DFT results

With rVV10, we obtain for C12H10Cl2ZnN2O4 (P-1) (on the lattice of C12H10Cl2HgN2O4) a harmonic mean of the directional hole effective masses of 4.257 m0.
With DFT-PBEsol, we obtain for TiRuO3 (#161) a harmonic mean of the directional hole effective masses of 0.581 m0.
With HLE17, we obtain for COTe (R3m) (at 2 GPa) a harmonic mean of the directional hole effective masses of 1.462 m0.
Calculations on PbB2O3F2 (#157) with rev-vdW-DF2 (remark: doubtful) yield a harmonic mean of the directional hole effective masses of 1.750 m0.
With rev-vdW-DF2, we obtain for S8O (#29) (under 2 GPa pressure) (remark: doubtful) a harmonic mean of the directional hole effective masses of 1.336 m0.
Calculations on Mg6Te5Se (#12) (+3.6% shear, axes [001] and [010]) with DFT-r2SCAN yield a harmonic mean of the directional hole effective masses of 0.356 m0, an E_strained − E_unstrained of 3.635 meV atom⁻¹ and a shear stress component of 1.277 GPa.
Calculations on NaLaIn2I6 (#146) (uniaxially strained by -3% along [0001]) with DFT-r2SCAN yield a harmonic mean of the directional hole effective masses of 1.587 m0, an E_strained − E_unstrained of 1.021 meV atom⁻¹ and a longitudinal stress in uniaxial tension (+) or compression (−) of -0.237 GPa.
Calculations on Cs2CaZn2S4 (#12) (uniaxially strained by +2% along [010]) with MGGAC yield a harmonic mean of the directional hole effective masses of 1.164 m0.
With r2SCAN+rVV10+SOC, we obtain for ordered IrSnSe0.5S0.5 (#7) ((010) biaxial strain, ε = +1.2%) a harmonic mean of the directional hole effective masses of 0.265 m0.
Calculations on NaIn2I3 (#71) with DFT-PBEsol yield a harmonic mean of the directional hole effective masses of 0.411 m0, a Hill-averaged shear modulus G_H of 6.37 GPa, an E_VRH of 17.05 GPa, a VRH Poisson's ratio of 0.338 and a polycrystalline longitudinal sound velocity of 2.361 km/s.
Calculations on C26H16Se2 (P2/c) with HSE06+D3(BJ) (remark: doubtful) yield a harmonic mean of the directional hole effective masses of 3.788 m0.
With MS2, we obtain for SrCa4MgSe6 (#12) a harmonic mean of the directional hole effective masses of 0.447 m0 and a median of the energy distribution of optical transitions of 6.216 eV.